Calculated properties

compound  space group  system  method  remark  relative volume change [%]
trigonal SbI3  -  at 8 gigapascals  PBE+D3(BJ)  -  -22.30
tetragonal V2Se5  I4/mmm, tetragonal  at 4 gigapascals  DFT (PBEsol)  -  -8.867
trigonal Ga2CO  P3m1, trigonal  at 10 gigapascals  DFT (PBE)  -  -6.581
Sr2NbZrO6  P4/mmm  at 15 GPa  DFT (PBEsol)  -  -7.082
rhombohedral Si5Ge4Sn  R3m, rhombohedral  at 1 gigapascals  DFT (r2SCAN)  -  -1.233
hexagonal In2SeS  P-6m2, hexagonal  at 1.5 gigapascals  PBE+D3(BJ)  -  -4.487
tetragonal K2MgCrF6  I4/mmm, tetragonal  at 10 gigapascals  DFT (PBE)  -  -12.36
hexagonal PbCdSSe  P-6m2, hexagonal  at 1.5 gigapascals  PBE+D3(BJ)  -  -5.785
rhombohedral Sc2MgO4  R3m, rhombohedral  at 10 gigapascals  DFT (PBEsol)  -  -5.886
rhombohedral CuBiAsCl  R3m, rhombohedral  at 4 gigapascals  PBE+D3(BJ)  -  -8.717
Nd2NiO4  I4/mmm  at 3 GPa  DFT (PBE)  not the ground state  -1.882
hexagonal BeCe2As2Te  P-6m2, hexagonal  at 6 gigapascals  DFT (PBEsol)  -  -10.85
trigonal In2AlTe2S2  P3m1, trigonal  at 1.5 gigapascals  PBE+D3(BJ)  -  -2.869
double perovskite Sr2MgWO6  I4/m, tetragonal  at 10 gigapascals  DFT (PBE)  -  -6.381
tetragonal Sr2TiRuO6  P4/mmm, tetragonal  at 3 gigapascals  DFT (r2SCAN)  -  -1.514
tetragonal ScCu2  I4/mmm, tetragonal  at 10 gigapascals  DFT (PBEsol)  -  -7.161
SnWO5  I4mm  at 5 GPa  DFT (PBEsol)  -  -4.327
hcp Ir  P63/mmc  at 5 GPa  DFT (r2SCAN)  -  -1.286
trigonal ZnHgSSe  P3m1, trigonal  at 1 gigapascals  DFT (r2SCAN)  -  -1.587
trigonal SnMoS4  P3m1, trigonal  at 2 gigapascals  rev-vdW-DF2  -  -4.609
trigonal In2AlP2As  P3m1, trigonal  at 3 gigapascals  DFT (r2SCAN)  -  -3.839
Mg2TiSiO6  R3  at 6 GPa  DFT (PBE)  -  -3.204
rhombohedral InAl3P2As2  R3m, rhombohedral  at 2 gigapascals  DFT (PBEsol)  -  -2.526
Li2PdI6  I4/mmm  at 1.5 GPa  DFT (PBE)  -  -7.679